| compound | symmetry | functional | remark | energy of formation [eV/atom] |
|---|---|---|---|---|
| SnGeS2 | Pmn21 | GGA-PBE | doubtful: it includes the strain energy of another functional's geometry | -0.3 |